Computed values

TiAl (space group P-3m1) by DFT (PBE) -> unit cell dimension a 2.956 Å, lattice parameter c 8.935 Å, density 3.675 g/cc, average nearest-neighbor distance 2.795 Å, separation of the closest pair of atoms 2.788 Å; vs expt.: TiAl (P4/mmm): density = 3.9 g/cm³
Cd2SSe (space group P3m1), Ga substituting for Cd (next to 4 S), 25% Ga by r2SCAN meta-GGA -> unit cell dimension a 4.287 Å, lattice parameter c 13.31 Å, mean dopant-site bond length (CN = 4) 2.486 Å, ΔV/V (per-atom volumes) -2.514 %
SnGe4Te5 (space group Cm), Bi on the Te site (BiTe) (site 3 of 3), 20% Bi by r2SCAN meta-GGA -> unit cell dimension a 7.240 Å, unit cell dimension b 21.03 Å, lattice parameter c 4.571 Å, mean dopant-site bond length (CN = 6) 3.103 Å, ΔV/V (per-atom volumes) 0.581 %
B3N2P (space group Cm) by DFT (PBEsol) -> unit cell dimension a 10.18 Å, unit cell dimension b 2.761 Å, lattice parameter c 6.764 Å
Rb2SnF6 (rubidium hexafluorostannate(IV)) (space group No. 164), K substitutional on Rb, 1 in every 6 substituted by r2SCAN meta-GGA -> unit cell dimension a 6.013 Å, mean dopant-site bond length (CN = 12) 2.990 Å, ΔV/V (per-atom volumes) -1.501 %
CsCl-type ScCu, Ta on the Sc site (TaSc), 1 in 16 by DFT (PBE) -> unit cell dimension a 3.250 Å, mean dopant-site bond length (CN = 8) 2.691 Å, ΔV/V (per-atom volumes) -0.765 %
HfVO4 (space group Cmmm) by DFT (PBEsol) -> unit cell dimension a 6.527 Å, unit cell dimension b 6.590 Å, lattice parameter c 3.080 Å, density 7.356 g/cc, average nearest-neighbor distance 1.951 Å, average distance between Hf and its 6 nearest neighbours 2.060 Å
NbFeCo3Cu3 (space group P-4m2), Zn on the Co site (ZnCo) (next to 4 Co, 4 Cu and 4 Nb), 8.33% Zn by DFT (PBEsol) -> unit cell dimension a 3.622 Å, lattice parameter c 7.149 Å, mean dopant-site bond length (CN = 12) 2.614 Å, ΔV/V (per-atom volumes) 1.101 %
rocksalt lead telluride (space group Fm-3m) by DFT (PBEsol) -> unit cell dimension a 6.435 Å, density 8.346 g/cc, average nearest-neighbor distance 3.217 Å, average distance between Te and its 6 nearest neighbours 3.217 Å; vs expt.: a = 6.46 Å (single crystal, 300 K), density = 8.2379 g/cm³ (single crystal, 303.2 K)
HfMoN2 (space group P3m1), Na substituting for Hf, 1 in 9 by DFT (PBEsol) -> unit cell dimension a 2.970 Å, lattice parameter c 5.494 Å, mean dopant-site bond length (CN = 6) 2.307 Å, ΔV/V (per-atom volumes) -0.382 %
Cd5HgS5Se (space group P31m) by r2SCAN meta-GGA -> unit cell dimension a 7.269 Å, lattice parameter c 6.832 Å
tantalum digermanide (space group P6222) by DFT (PBEsol) -> unit cell dimension a 4.938 Å, lattice parameter c 6.727 Å, density 11.44 g/cc, average nearest-neighbor distance 2.651 Å, separation of the closest pair of atoms 2.645 Å; vs expt.: a = 4.958, c = 6.751 Å (CrSi2 type), density = 11.28 g/cm³ (CrSi2 type, pycnometric)
InPS4 (space group C2), As on the S site (AsS) (site 1 of 2), under +0.75% of biaxial strain in the (100) plane, 12.5% As by DFT (PBEsol) -> unit cell dimension a 8.036 Å, unit cell dimension b 9.022 Å, lattice parameter c 5.657 Å, average distance from the dopant atom to the nearest neighboring atom 2.303 Å, ΔV/V (per-atom volumes) 0.433 %
Ti2Ni2GeSi (space group Pmn21) by DFT-LDA -> unit cell dimension a 3.634 Å, unit cell dimension b 6.096 Å, lattice parameter c 6.952 Å, density 6.767 g/cc, average nearest-neighbor distance 2.376 Å, separation of the closest pair of atoms 2.277 Å
PdPtS2, (100) film, about 9 Å thick ({101} on the underlying tetragonal axes) by DFT (PBE) -> unit cell dimension a 3.536 Å, unit cell dimension b 7.082 Å, average nearest-neighbor distance 2.297 Å, out-of-plane distance between the outermost atoms 7.479 Å
hcp Co (space group P63/mmc), Zn substituting for Co, 1 in 36 by DFT (PBEsol) -> unit cell dimension a 2.458 Å, lattice parameter c 3.972 Å, mean dopant-site bond length (CN = 12) 2.482 Å, ΔV/V (per-atom volumes) 0.522 %
Hf3ZrC4 (space group R-3m) by DFT (PBE) -> unit cell dimension a 3.302 Å, lattice parameter c 32.35 Å
Bi3V3N8 (space group Pm), Sn substituting for V (site 3 of 3), 1 in 6 by DFT (PBE) -> unit cell dimension a 7.969 Å, unit cell dimension b 3.411 Å, lattice parameter c 9.291 Å, mean dopant-site bond length (CN = 4) 2.081 Å, ΔV/V (per-atom volumes) 1.072 %
Ni (space group Fm-3m), Cd substituting for Ni, 1 in 27 by DFT (PBEsol) -> unit cell dimension a 3.496 Å, mean dopant-site bond length (CN = 12) 2.528 Å, ΔV/V (per-atom volumes) 2.795 %
LaIrGe3 (space group I4mm), Ga substituting for Ge (4-fold site), 16.7% Ga by DFT (PBE) -> unit cell dimension a 4.460 Å, lattice parameter c 10.23 Å, mean dopant-site bond length (CN = 4) 2.621 Å, ΔV/V (per-atom volumes) -0.122 %
Hg4Te3S (space group P-43m), As on the Te site (AsTe), 1 in 12 by DFT (PBEsol) -> unit cell dimension a 6.328 Å, mean dopant-site bond length (CN = 4) 2.570 Å, ΔV/V (per-atom volumes) -1.654 %
wurtzite CdSe (space group P63mc), As substituting for Se, 1 in 18 by DFT (PBE) -> unit cell dimension a 4.377 Å, lattice parameter c 7.166 Å, mean dopant-site bond length (CN = 4) 2.616 Å, ΔV/V (per-atom volumes) -0.114 %
PdPt3Si4 (space group Amm2), Co on the Pt site (CoPt) (site 2 of 2), 8.33% Co by DFT (PBEsol) -> unit cell dimension a 3.365 Å, unit cell dimension b 6.763 Å, lattice parameter c 9.866 Å, mean dopant-site bond length (CN = 6) 2.382 Å, ΔV/V (per-atom volumes) -1.537 %
SnGeS2Se2, isolated sheet by r2SCAN meta-GGA -> unit cell dimension a 3.636 Å, unit cell dimension b 6.307 Å, out-of-plane distance between the outermost atoms 2.986 Å